First-principles data

When the point defect Pt_Sc in NaCl-type ScSe (1 of 16 replaced) is calculated with HSE06, the density of states within about 0.4 eV of the Fermi level is 0.457 states/eV per atom.